Simulation summary

Sc4PtZn2Ga (R-3m), neutral Sc-on-Zn antisite, 32-atom cell, from the pure elements by r²SCAN → ΔEf 1.45 eV
(001) AuPt5Ca6 surface (Immm, no. 71), film 14.7 angstroms in thickness by HSE06 (remark: doubtful: it includes the strain energy of another functional's geometry) → surface energy γ 0.77 J/m²
scheelite WCaO4 by r²SCAN → shear modulus (VRH average) 38.00 GPa, Hill Young's modulus EH 99.21 GPa, C11 152.5 GPa, C12 68.30 GPa, C13 48.09 GPa, C33 135.7 GPa; vs measured: shear modulus 37.23 GPa (tetragonal, 293 K, Hill average of single-crystal elastic constants), Young's modulus 96 GPa, C11 143 GPa (single crystal, 293 K), C12 55.4 GPa (single crystal, 293 K), C13 41 GPa (scheelite, single crystal, 298 K), C33 128 GPa (single crystal, 293 K)
FeAcNaH6 (P3m1, no. 156), neutral Na antisite on the Fe site, supercell size: 54 atoms, reference: pure elements by r²SCAN → ΔEf 1.43 eV
MoRhCo2 (P3m1), (11-20) surface, 6.6 Å film by r²SCAN → surface energy γ 2.38 J/m²
(001) Ni4Co surface (I4/m, no. 87), film 5.2 angstroms in thickness by r2SCAN+rVV10 → near-Fermi-level density of states (DOS, window half-width ≈ 0.2 eV) 1.137 states/eV per atom, spin polarization near the Fermi level -75.28 %, maximum site-projected spin moment 2.162 μB
(110) Ga2CoRu surface (Fm-3m, no. 225), film 4.1 angstroms in thickness by LDA → work function Φ 4.99 eV
SnCo2Sc (P4/mmm, no. 123) by PBEsol+DMFT (remark: doubtful: the result may owe much to the strain of another method's geometry) → quasi-particle mass in units of the bare band mass 1.679
Mn3Si (Fm-3m, no. 225), Sn replacing Mn (next to 8 Mn), 1-in-24 replacement by r²SCAN (remark: doubtful) → near-Fermi-level density of states (DOS, window half-width ≈ 0.4 eV) 0.577 states/eV per atom, spin polarization near the Fermi level 97.49 %, cell spin magnetic moment 5 μB, maximum site-projected spin moment 3.247 μB
GaMg2SbN4 (Pmn2_1, no. 31) by RS-DDH → calculated largest energy gap near the Fermi level 2.941 eV, calculated HOMO-LUMO energy gap ΔEHL 2.941 eV
RhZrAs (F-43m, no. 216) by LDA (remark: doubtful) → relative permittivity εr (electronic contribution, averaged over directions) 17.19, directionally averaged long-wavelength refractive index 4.146
(110) ZnLiNaSe2 surface (C2/m, no. 12), film 15.2 angstroms in thickness by HSE06 → average nearest-neighbor distance 2.532 angstrom, film thickness measured between the outermost atomic centers 14.65 angstrom, shortest interatomic distance 2.294 angstrom